First-principles data

InTi3N2 (indium titanium nitride) [P63/mmc, no. 194], (10-10)-oriented surface by the study of adsorption in HSE06 (starting from r2SCAN's structures) → adsorption energy of O by HSE06 -1.649 eV
Ga2Se3 [R-3m] by r2SCAN+rVV10 → density 5.75 g/cm³, energy above competing phases 162 meV/atom, cohesive energy 3.37 eV/atom; vs measured: Ga2Se3 (phase not stated): cohesive energy = 3.37 eV per atom (heats of formation)
Ni5Pd3 intermetallic [P4/mmm, no. 123] by DFT (r2SCAN) (remark: the magnetic order is undecided) → magnetic moment 0.56 μB per atom
orthorhombic yttrium nickelate perovskite, (112)-oriented surface by DFT (r2SCAN) (remark: on (112), next to Ni and O) → energy of H2's fragments side by side in r2SCAN -1.86 eV
MgTi3N4 (magnesium titanium nitride) [Cmmm, no. 65] by DFT (r2SCAN) → volume 9.5 Å³ per atom
Sc3Ir2In3 intermetallic [P-62m, no. 189] by r2SCAN+rVV10 → bulk modulus 114 GPa
TeS4O14 [P21/c, no. 14] by r2SCAN+rVV10 → theoretical least direct gap 4.12 eV
Ag2TiTe3 [C2/m] by r2SCAN+rVV10 → volume 26.2 Å³ per atom
double perovskite calcium orthotellurate by r2SCAN+rVV10 → Fröhlich coupling α of the electrons 2.51, binding of the electrons' large polaron 161.0 meV, mass of the electrons' large polaron 0.973 mₑ, static permittivity behind the polarons 13.2, mean energy of the longitudinal polar phonons 62 meV
BeAg2SiS4 [I-4, no. 82] by DFT (r2SCAN) → density 4.14 g/cm³, energy above competing phases -3 meV/atom, cohesive energy 3.91 eV/atom
SmNiSb2 [P4/nmm] by r2SCAN+rVV10 → formation energy -0.82 eV per atom
MgZnSnO4 (magnesium zinc tin oxide) [P4122, no. 91] by G0W0 with the Bethe-Salpeter equation (from r2SCAN) (remark: estimated for the indirect exciton, with the direct one at 4.64 eV) → theoretical optical gap by G0W0 and the Bethe-Salpeter equation 4.47 eV
MgZn3Se4 (magnesium zinc selenide) [P-43m, no. 215] by hybrid DFT (HSE06) → theoretical least direct gap 2.64 eV, theoretical band gap with spin-orbit coupling 2.50 eV
TiIn31Te16S32 [P1, no. 1] by r2SCAN+rVV10 → bulk modulus 20 GPa
AgZn2AlTe4 (silver zinc aluminum telluride) [I-42m, no. 121], (110)-oriented surface, against: ZnTe by r2SCAN+rVV10 → semilocal ionisation energy 5.39 eV, semilocal electron affinity 3.78 eV
Y5In2O2 (yttrium indium oxide) [Imma, no. 74] by r2SCAN+rVV10 → shear modulus 36 GPa, Young's modulus 93 GPa
BaB2Se6 [Cmce, no. 64], anion: Se by r2SCAN+rVV10 → energy of hydrolysis to H2Se -1.20 eV per H₂O
BeZn7Mg16Se16S8 [Pm, no. 6] by r2SCANh → theoretical band gap 3.80 eV
Ca2P2S6 [P21/c] by DFT (r2SCAN) → volume 22.2 Å³ per atom
AgCuAl2S4 (silver copper aluminum sulfide) [I-42m, no. 121] by r2SCAN+rVV10 → magnetic moment 0.00 μB per atom
TaCu3Te2Se2 [Cmm2, no. 35] by derived from HSE06, and from the study of doping limits (r2SCAN+rVV10, against HSE06's band edges) → span between the two doping limits 1.78 eV
SrEr2Se4 [P2/m], (011) surface by r2SCAN+rVV10 → surface energy 0.71 J/m²
Sr7Cu8PdO16 (strontium copper palladium oxide) [C2/m, no. 12] by hybrid DFT (HSE06) → density 5.93 g/cm³, energy above competing phases 101 meV/atom
AgMnBr4 (silver manganese bromide) [P21/c, no. 14] by r2SCAN+rVV10 → density 5.08 g/cm³, energy above competing phases 29 meV/atom, cohesive energy 2.83 eV/atom
CuCdGaTe3 (copper cadmium gallium telluride) [Cm, no. 8] by r2SCAN+rVV10 → magnetic moment 0.00 μB per atom
barium hexafluoroantimonate [P-1, no. 2] by HSE06+D3 → theoretical least direct gap 7.56 eV, theoretical band gap with spin-orbit coupling 7.57 eV, density 4.63 g/cm³, energy above competing phases -50 meV/atom
Ba17MnCr12S36 (barium manganese chromium sulfide) [P1, no. 1], (2-10)-oriented surface by DFT (r2SCAN) → surface energy 0.57 J/m²
CdHg2SeS2 [Cm, no. 8] by DFT (r2SCAN) → formation energy -0.41 eV per atom
Zr7PbO8Se8 [R3, no. 146], no spin by r2SCANh → theoretical band gap 0.83 eV
AgZnGaSe3 (silver zinc gallium selenide) [Cm, no. 8] by DD-RSH-CAM with spin-orbit coupling → theoretical excess of the least direct gap over the band gap by DD-RSH-CAM 0.03 eV
Ga2BaB2O7 [Cmcm, no. 63] by hybrid DFT (HSE06) → theoretical band gap 5.99 eV
Li2CuGe2 (lithium copper germanide) [R-3m, no. 166], (10-11)-oriented surface by DFT (r2SCAN) → surface energy 0.24 J/m²